PBEsol run on FrNa2SbS4 (I-42m) finished: directionally averaged hole effective mass (harmonic mean) = 1.321 m_e, Voigt–Reuss–Hill shear modulus = 8.74 GPa, Hill-averaged Young's modulus = 23.08 GPa, second-order elastic constant C11 = 42.74 GPa, second-order elastic constant C12 = 20.50 GPa
HLE17 run on Al8P5Bi3 (Pm) finished: directionally averaged hole effective mass (harmonic mean) = 0.285 m_e
PBEsol run on Y4ScGa3C4O4 (Pm) finished: directionally averaged hole effective mass (harmonic mean) = 0.576 m_e, mixing energy relative to YScCO and YGaCO in the R-3m structure = 10.87 meV atom⁻¹
TASK run on Na2GaBO4 (I-4) finished: directionally averaged hole effective mass (harmonic mean) = 2.910 m_e
PBEsol run on LaMnSbO6 (P312) (remark: doubtful) finished: directionally averaged hole effective mass (harmonic mean) = 3.497 m_e
SCAN run on Li12Ta3BiO16 (R3m) (remark: doubtful) finished: directionally averaged hole effective mass (harmonic mean) = 2.744 m_e
PBEsol+D3 run on La2GeI2 (P-3m1) (remark: doubtful: the gap is so narrow that the bands may be inverted) finished: directionally averaged hole effective mass (harmonic mean) = 0.780 m_e
r²SCAN run on SrYAuSe3 (P2_1/m) finished: directionally averaged hole effective mass (harmonic mean) = 0.471 m_e
PBEsol run on BeNa2SnSe4 (I-42m) finished: directionally averaged hole effective mass (harmonic mean) = 0.945 m_e, Voigt–Reuss–Hill shear modulus = 6.69 GPa, Hill-averaged Young's modulus = 18.93 GPa, second-order elastic constant C11 = 43.50 GPa, second-order elastic constant C12 = 40.64 GPa, second-order elastic constant C13 = 24.24 GPa
r²SCAN run on Sr3As2 (Immm) finished: directionally averaged hole effective mass (harmonic mean) = 0.753 m_e
r²SCAN run on MgHgZnS3 (Imm2) finished: directionally averaged hole effective mass (harmonic mean) = 0.470 m_e
r²SCAN run on K2BaCd2Te4 (C2/m) (remark: doubtful) finished: directionally averaged hole effective mass (harmonic mean) = 0.689 m_e
PBEsol+D3(BJ) run on AlGa3Ge4Se4 (Pm) finished: directionally averaged hole effective mass (harmonic mean) = 0.148 m_e
vdW-DF2 run on Ca4PbTe5 (I4/mmm) finished: directionally averaged hole effective mass (harmonic mean) = 0.181 m_e
r²SCAN run on Bi3PS3 (P2_1/m) (remark: doubtful) finished: directionally averaged hole effective mass (harmonic mean) = 0.121 m_e
PBEsol run on RbVCl6 (C2/m) (remark: doubtful) finished: directionally averaged hole effective mass (harmonic mean) = 1.474 m_e
HSE06 run on BaPbSr2Hf2S8 (Amm2) (remark: doubtful) finished: directionally averaged hole effective mass (harmonic mean) = 0.907 m_e
PBEsol run on K4In3GaS8 (P1) finished: directionally averaged hole effective mass (harmonic mean) = 1.026 m_e, mixing energy relative to KInS2 and KGaS2 in the Pna21 structure = 1.460 meV atom⁻¹
PBEsol run on LaAlTaNbO8 (P2) (remark: doubtful) finished: directionally averaged hole effective mass (harmonic mean) = 1.266 m_e
r²SCAN run on KFeAgF6 (C2) (remark: doubtful) finished: directionally averaged hole effective mass (harmonic mean) = 7.234 m_e
PBEsol run on Cs2MgBrCl3 (Immm) finished: directionally averaged hole effective mass (harmonic mean) = 1.324 m_e, Voigt–Reuss–Hill shear modulus = 8.73 GPa, Hill-averaged Young's modulus = 22.81 GPa, ω_max(Γ) of the simulation cell = 269.2 cm⁻¹, mixing energy relative to Cs2MgCl4 and Cs2MgBr4 in the I4/mmm structure = 16.93 meV atom⁻¹, Poisson's ratio (Voigt–Reuss–Hill average) = 0.307
LDA run on GaAl2P2Sb (I-4m2) finished: directionally averaged hole effective mass (harmonic mean) = 0.213 m_e
rev-vdW-DF2 run on InGa2Te2Se (Cm) finished: directionally averaged hole effective mass (harmonic mean) = 0.392 m_e
rVV10 run on YHI2 (R3m) finished: directionally averaged hole effective mass (harmonic mean) = 1.638 m_e, Voigt–Reuss–Hill shear modulus = 16.44 GPa, Hill-averaged Young's modulus = 41.47 GPa, second-order elastic constant C11 = 81.22 GPa, second-order elastic constant C12 = 22.18 GPa, second-order elastic constant C13 = 9.27 GPa
LDA run on Ag2B2TeSe3 (P1) (remark: doubtful) finished: directionally averaged hole effective mass (harmonic mean) = 0.266 m_e
PBEsol run on Rb2MgCl2Br2 (I4/mmm) finished: directionally averaged hole effective mass (harmonic mean) = 1.809 m_e, Voigt–Reuss–Hill shear modulus = 9.79 GPa, Hill-averaged Young's modulus = 25.43 GPa, second-order elastic constant C11 = 42.80 GPa, second-order elastic constant C12 = 13.33 GPa
SCAN+rVV10 run on Sr2SiO4 (P21/m) (remark: doubtful) finished: directionally averaged hole effective mass (harmonic mean) = 3.257 m_e
HSE06+D3(BJ) run on In2Sb2TeS5 (Cm) (remark: doubtful) finished: directionally averaged hole effective mass (harmonic mean) = 0.580 m_e
LDA run on CuI2Cl (P2_1/m) finished: directionally averaged hole effective mass (harmonic mean) = 0.897 m_e, Voigt–Reuss–Hill shear modulus = 11.62 GPa, Hill-averaged Young's modulus = 30.98 GPa, ω_max(Γ) of the simulation cell = 251.1 cm⁻¹, Poisson's ratio (Voigt–Reuss–Hill average) = 0.333, polycrystalline P-wave velocity = 2.908 km/s
r²SCAN run on Ca2ZrO4 (Pbam) (remark: doubtful) finished: directionally averaged hole effective mass (harmonic mean) = 1.746 m_e
TASK run on Na2NiSe2 (Cmc21) finished: directionally averaged hole effective mass (harmonic mean) = 2.426 m_e
r²SCAN+D3(BJ) run on Sn2Ge2S3Se5 (Pm) (remark: doubtful) finished: directionally averaged hole effective mass (harmonic mean) = 0.472 m_e